Computed values

crystal, space group, system, theory, remark, result
monoclinic (P21/c) Hf0.5Zr0.5O2 with Sc on 6.25% of the cation sites and H on 3.12% of the anion sites, -, "stress-free, one quasi-random Hf15Zr15Sc2O62H2 cell", HSE, not checked against measurements, calculated bandgap energy (counting any defect levels) 5.5 eV
"(-111)-oriented hydroxylated monoclinic HfO2 with 2.3 terminal and 2.3 bridging OH per nm², after 3.1 per nm² of its OH were swapped for Cl", -, "one impact of a neutral 25 eV Ar atom, normal impact, in-plane distance from the aim point 0.33 Å for Hf (depth 1.4 Å) and 1.66 Å for O (depth 0.9 Å), sample at 0 K, depths referenced to the topmost host atom, negative outward", r2SCAN molecular dynamics, "one trajectory, not a mean", instantaneous projectile kinetic energy (t = 1.2 fs) 25.04 eV; instantaneous projectile kinetic energy (t = 7.1 fs) 25.07 eV; instantaneous projectile kinetic energy (t = 13 fs) 25.06 eV; instantaneous projectile kinetic energy (t = 18.9 fs) 24.34 eV; instantaneous projectile kinetic energy (t = 24.9 fs) 17.34 eV; instantaneous projectile kinetic energy (t = 30.1 fs) 1.62 eV
unsupported 6-cation-layer Hf0.5Zr0.5O2 (-111) slab cleaved from the monoclinic P21/c phase, -, "Hf and Zr in alternate planes, 2×1 cell, bare, doped with 2 Y for Hf and 1 O vacancy per 88 Å² cell, dopants in the outermost cation layer", one-shot HSE06 on r2SCAN+rVV10 orbitals and geometries, the same calculation in r2SCAN+rVV10 missed its lab check, energy of segregation from the film centre (negative if exothermic) -1.100 eV per Y
"bare, unpassivated (110) GaAs", -, "Cl atom (in Cl3Si; bonded to Si; one of 6 alike) of the adsorbed product of the step Si2Cl6 → SiCl3* + SiCl3* (SiCl3 = trichlorosilyl), adsorbate coverage of 0.74 per nm²", HSE06 ΔSCF on r2SCAN+rVV10 geometries, "its lab check passed, but had no case like this; the product may have lower forms", "Cl 2p3/2 BE (vs. E_vac of the adsorbate-free surface, one-point calibration to experiment) 204.25 eV"
H-covered InP(001)-2×2, -, "reaction Zn(CH3)2(g) + H* → ZnCH3* + CH4(g) (exchange with a surface group; the molecule's C atom bonds to the surface group's H atom, and the rest of the molecule stays on the surface) at a surface P atom, each dimer carrying one hydrogen atom, supercell area 1.39 nm²", transition-state theory on RPBE//r2SCAN+rVV10, not checked against measurements, log10 of the reaction rate per free site in s⁻¹ from the gas at 1 Torr and 400 °C -8.0; log10 of the reaction rate per free site in s⁻¹ from the gas at 1 Torr and 550 °C -6.1; log10 of the reaction rate per free site in s⁻¹ from the gas at 1 Torr and 700 °C -4.8
unsupported (111) nanosheet comprising 2 cationic layers of orthorhombic Pbcn-Hf0.5Zr0.5O2, -, "pristine surface, alternating planes of hafnium and zirconium, indexed using lattice parameters 4.9, 5.7 and 5.2 Å", one-shot HSE06 on r2SCAN+rVV10 orbitals and geometries, not checked against measurements; it may have no barrier to the lower form; only metastable, surface energy (mean of both faces) 1.3 J/m2
transition state in the aqueous oxidation of the Ge-H bond of GeH2(SiH3)-H (a cluster model of SiGe) by H2O2 with HCl, -, "3 further explicit waters, etchant at 1 mol/L, its parts already together, one-step oxidation; at this point: Ge-O forms, H-O forms, Ge-H breaks and O-O breaks", ωB97M-V/SMD//B3LYP-D4, "probably too high, as this functional overestimates saddles with a long O-O bond", WBI(Ge–H_leaving) 0.69; IAO charge on the central Ge atom 0.30 e; IAO atomic charge on the departing H atom -0.01 e; Wiberg bond index (WBI) for the incipient Ge–O bond 0.11
Ni, Fm-3m, "free-standing 1 nm diameter [100] nanowire, 26 atoms per repeat", GGA-PBEsol, -, "mean change in bond length after relaxation, relative to the as-cut structure -1.5 %; maximum wire width measured from nucleus to nucleus 9.0 Å"
Ti→W substitution at the coincident-site-lattice interface of C54 TiSi2(001) and body-centered cubic Ta(110), -, "one impurity atom per 1.18 nm², supercell of 6:15 surface unit cells, 10.7° in-plane rotation, 1.6% and 0.2% strain applied to tantalum, indexed with a < b < c", RPBE, "the same calculation in r2SCAN missed its lab check; an idealized interface, with no sites tried inside the Ta; the conductor would break within itself first", "Rice-Wang change in work of separation per solute atom, solute on the TiSi2 fracture surface (negative if embrittling) 0.15 eV"
α-cristobalite SiO2(101) slab with single (Q3) silanols at a coverage of 4.9 nm⁻², -, "Hf atom (in C4H11HfO2; bonded to H and 2 O, and to 2 O of the surface) of the adsorbed product of the step O-Hf(OEt)3* → O-HfH(OEt)2* + MeCH=O (earlier: Hf(OEt)4 monomer binds at O-H and loses OEt as EtOH), adsorbate coverage of 0.61 per nm²", r2SCAN ΔSCF on r2SCAN+rVV10 geometries, not checked against measurements; the product may have lower forms; less sure for a transition metal in a compound, core-level Hf 4f7/2 binding-energy shift (relative to Hf bonded to 4 O in gaseous Hf(OEt)4) 0.50 eV; initial-state part of the Hf 4f7/2 shift (relative to Hf bonded to 4 O in gaseous Hf(OEt)4) 1.10 eV; final-state (screening) part of the Hf 4f7/2 shift (relative to Hf bonded to 4 O in gaseous Hf(OEt)4) -0.60 eV
HF/H3O⁺-mediated cleavage of the Hf–N bond in aqueous solution (oxidised hafnium nitride surface modelled as a HfF3-NHHf(OH)3 cluster), -, "reactants plus 3 explicit H2O, preformed etchant complex conc. 1 M, incoming group attaches to the metal first", B3LYP-D4/C-PCM, "this method missed its lab check; the metal has fewer neighbors than in many solids, so may react far more easily than its film; the metal may hold too few waters; ωB97M-V's barriers on metals are below measured ones; forms with a further bridge, which can be much lower, were left out", rise in G at 25 °C evaluated between the same two points as the ωB97M-V barrier 56.7 kJ/mol
fluorinated w-ZnO(10-10) (11.9 F/nm²), -, "ligand transfer F* + Ga(NMe2)3 → NMe2* + GaF(NMe2)2, which hands NMe2 to a top Zn atom (originally bonded to 4 F and 1 O), surface unit cell of 1.34 nm²", r2SCAN+rVV10, "its electronic state is in doubt; the surface is metastable, as it has a lower form", "zero-point energy correction to the activation barrier, relative to the adsorbed state -0.04 eV; ZPE correction to the transition-state energy (vs. separated reactants) 0.03 eV"
Mo2C, Pbcn, "B bound to the Mo vacancy, B coordinated by 1 C and 4 Mo, vacancy formation energy included, B from B2H6 releasing H2, removed Mo referenced to elemental Mo", r²SCAN, not checked against measurements, solution energy without ZPE correction 2.48 eV; dissolution energy including zero-point vibrational energy 2.13 eV
the aqueous cleavage of the Si-Si bond of SiH(OH)2-SiH3 (a cluster model of silicon) by water (helped by NH3), -, "3 further explicit waters, etchant at 1 mol/L, associative path", DLPNO-CCSD(T)/CBS//B3LYP-D4 plus ωB97M-V/SMD solvation, this method missed its lab check, Gibbs free energy change from the separated reactants to the product complex at 25 °C -95.4 kJ/mol
RuAl(110) with 1.0 F per nm² on its terrace, -, "etch step *Ru + *F → RuF(g) (the Ru is an adatom, and takes F from the terrace), surface unit cell of 1.00 nm²", r2SCAN+rVV10, r2SCAN+rVV10's magnetism here may be an artefact, change in zero-point energy from initial state to transition state -0.01 eV
amorphous-phase GeSe2, -, "one Kr atom, at one cell's bottleneck, in a ring of 10 Ge and 10 Se atoms, centred 2.55 Å from the nearest atom of the undisturbed glass, closest contact Kr to Se 3.10 Å", transition-state theory on r2SCAN+rVV10, not checked against measurements; a learned potential made the glass; uncertain by an order of magnitude or more; a real film may be far more permeable, "log10 permeability coefficient (mol m⁻¹ s⁻¹ Pa⁻¹) for that cell at 25 °C, dilute gas -25.8; log10 permeability coefficient (mol m⁻¹ s⁻¹ Pa⁻¹) for that cell at 200 °C, dilute gas -21.5; log10 permeability coefficient (mol m⁻¹ s⁻¹ Pa⁻¹) for that cell at 400 °C, dilute gas -19.3"